DFT results

orthorhombic hafnium oxide (space group No. 29), Oᵢ, net spin 0 μB at charge +2 and 1 μB at charge +1, in a metastable form at charge +1; r2SCAN (remark: one charge is never the lowest (negative U)); mass-weighted structural difference ΔQ = (Σ m_i ΔR_i²)^½ between charge states +2 and +1 4.07 amu^½ Å; maximum atomic displacement between charge states +2 and +1 0.36 Å
alpha-alumina (space group No. 167), Moᵢ, net spin 2 μB at charge +4 and 3 μB at charge +3; DD-r2SCAN (remark: the same atoms are lower as another defect; an unsure charge correction); mass-weighted structural difference ΔQ = (Σ m_i ΔR_i²)^½ between charge states +4 and +3 1.01 amu^½ Å; maximum atomic displacement between charge states +4 and +3 0.09 Å
gallium phosphide, V(P), net spin 1 μB at charge +2 and 0 μB at charge +1; DD-r2SCAN (remark: one charge is never the lowest (negative U)); mass-weighted structural difference ΔQ = (Σ m_i ΔR_i²)^½ between charge states +2 and +1 7.21 amu^½ Å; maximum atomic displacement between charge states +2 and +1 0.57 Å
diamond cubic Si (space group Fd-3m), Sb on Si's site next to interstitial Si, net spin 0 μB at charge +1 and 1 μB at charge 0, in a metastable form at charge +1; HISS (remark: it has rearranged away from the named sites); mass-weighted structural difference ΔQ = (Σ m_i ΔR_i²)^½ between charge states +1 and 0 1.31 amu^½ Å; maximum atomic displacement between charge states +1 and 0 0.09 Å
4H-silicon carbide, Zn(Si), on the hexagonal site of Si, net spin 1 μB at charge -1 and 0 μB at charge -2; r2SCAN; mass-weighted structural difference ΔQ = (Σ m_i ΔR_i²)^½ between charge states -1 and -2 0.81 amu^½ Å; maximum atomic displacement between charge states -1 and -2 0.07 Å
V_Si near the SiO₂/Si₀.₂₅Ge₀.₇₅(001) interface (Si₀.₂₅Ge₀.₇₅ strain-relaxed), 2.4 Å into the Si0.25Ge0.75 from interface 1, at a site bonded to 2 Ge + 2 Si; HSE06 (remark: one site in one model; one charge is only metastable; the defect moves or rebonds away from this site; its rebonding leaves an atom further out short of a bond; not converged with the cell's size; this method missed its lab check); mass-weighted atomic displacement on charge capture or emission, ΔQ (-3/-4) 2.7 amu^½ Å
zinc oxide, Os(Zn), net spin 1 μB at charge +3 and 0 μB at charge +2; DD-r2SCAN; mass-weighted structural difference ΔQ = (Σ m_i ΔR_i²)^½ between charge states +3 and +2 2.38 amu^½ Å; maximum atomic displacement between charge states +3 and +2 0.14 Å
missing O atom near the interface of noncrystalline SiO₂ with the β-Ga₂O₃(-201) surface, 4.2 Å into the amorphous SiO2 from interface 2, at a site bonded to 2 Si; HSE06 (remark: one site in one model; this method missed its lab check; includes rebonding); mass-weighted atomic displacement on charge capture or emission, ΔQ (+1/0) 14.9 amu^½ Å
β-Si3N4 (space group P63/m), vacancy of Si next to interstitial H, net spin 0 μB at charge -1 and 1 μB at charge -2, in a metastable form at charge -1; HSE06 (remark: a lower electronic state was found; one charge is never the lowest (negative U)); mass-weighted structural difference ΔQ = (Σ m_i ΔR_i²)^½ between charge states -1 and -2 0.71 amu^½ Å; maximum atomic displacement between charge states -1 and -2 0.09 Å
beta-gallium oxide, N(O)–V(Ga), on the Ga site with 4 O neighbours at a mean 1.84 Å and the O site with 3 Ga neighbours at a mean 1.87 Å, net spin 2 μB at charge 0 and 1 μB at charge -1; r2SCAN (remark: one charge is never the lowest (negative U)); mass-weighted structural difference ΔQ = (Σ m_i ΔR_i²)^½ between charge states 0 and -1 4.17 amu^½ Å; maximum atomic displacement between charge states 0 and -1 0.37 Å
tetragonal strontium titanate, Hg(Ti), net spin 1 μB at charge +1 and 0 μB at charge 0, in a metastable form at charge +1; r2SCAN (remark: one charge is never the lowest (negative U); depends on the cell's size; may include a distortion of the host itself); mass-weighted structural difference ΔQ = (Σ m_i ΔR_i²)^½ between charge states +1 and 0 6.66 amu^½ Å; maximum atomic displacement between charge states +1 and 0 0.44 Å
zircon (ZrSiO₄), V(Zr), net spin 1 μB at charge +1 and 0 μB at charge 0; DD-r2SCAN; mass-weighted structural difference ΔQ = (Σ m_i ΔR_i²)^½ between charge states +1 and 0 2.21 amu^½ Å; maximum atomic displacement between charge states +1 and 0 0.19 Å
gallium nitride, B(Ga)–Ca(Ga), net spin 1 μB at charge 0 and 0 μB at charge -1; HSE06; mass-weighted structural difference ΔQ = (Σ m_i ΔR_i²)^½ between charge states 0 and -1 2.23 amu^½ Å; maximum atomic displacement between charge states 0 and -1 0.24 Å
alpha-quartz silica (space group No. 154), S(O)–Hᵢ, net spin 1 μB at charge +2 and 0 μB at charge +1, in a metastable form at charge +1; HISS (remark: the same atoms are lower as another defect; the pair isn't bound at some charges); mass-weighted structural difference ΔQ = (Σ m_i ΔR_i²)^½ between charge states +2 and +1 2.92 amu^½ Å; maximum atomic displacement between charge states +2 and +1 0.22 Å
aluminum nitride, K(Al), net spin 0 μB at charge 0 and 1 μB at charge -1; r2SCAN (remark: the spin is unsure; may be a broken-symmetry spin state); mass-weighted structural difference ΔQ = (Σ m_i ΔR_i²)^½ between charge states 0 and -1 1.79 amu^½ Å; maximum atomic displacement between charge states 0 and -1 0.19 Å
germanium, Al(Ge)–Ga(Ge), net spin 1 μB at charge -1 and 0 μB at charge -2; HSE06 (remark: the pair isn't bound at some charges); mass-weighted structural difference ΔQ = (Σ m_i ΔR_i²)^½ between charge states -1 and -2 1.99 amu^½ Å; maximum atomic displacement between charge states -1 and -2 0.11 Å
rhombohedral lanthanum aluminate (space group No. 167), V(La), net spin 3 μB at charge 0 and 2 μB at charge -1; DD-r2SCAN (remark: the spin is unsure); mass-weighted structural difference ΔQ = (Σ m_i ΔR_i²)^½ between charge states 0 and -1 3.05 amu^½ Å; maximum atomic displacement between charge states 0 and -1 0.22 Å
monoclinic zirconia (space group No. 14), Cl(O), on the O site with 3 Zr neighbours at a mean 2.09 Å, net spin 0 μB at charge +1 and 1 μB at charge 0; DD-r2SCAN; mass-weighted structural difference ΔQ = (Σ m_i ΔR_i²)^½ between charge states +1 and 0 1.81 amu^½ Å; maximum atomic displacement between charge states +1 and 0 0.18 Å
HZO (space group No. 7), C(O)–Hᵢ, on the O site with 2 Hf + 1 Zr neighbours at a mean 2.11 Å, net spin 1 μB at charge +2 and 0 μB at charge +1, in a metastable form at charge +1; r2SCAN (remark: it has rearranged away from the named sites; one charge is never the lowest (negative U)); mass-weighted structural difference ΔQ = (Σ m_i ΔR_i²)^½ between charge states +2 and +1 2.06 amu^½ Å; maximum atomic displacement between charge states +2 and +1 0.22 Å
BN (space group F-43m), Fe on B's site, net spin 0 μB at charge +1 and 1 μB at charge 0, in a metastable form at charge 0; DD-r2SCAN (remark: a lower electronic state was found); mass-weighted structural difference ΔQ = (Σ m_i ΔR_i²)^½ between charge states +1 and 0 0.72 amu^½ Å; maximum atomic displacement between charge states +1 and 0 0.11 Å
bixbyite yttrium oxide, Hf(Y), on the Y site with 6 O neighbours at a mean 2.28 Å, net spin 1 μB at charge 0 and 0 μB at charge -1, in a metastable form at charge -1; r2SCAN (remark: one charge would lose its carrier to a band); mass-weighted structural difference ΔQ = (Σ m_i ΔR_i²)^½ between charge states 0 and -1 1.92 amu^½ Å; maximum atomic displacement between charge states 0 and -1 0.10 Å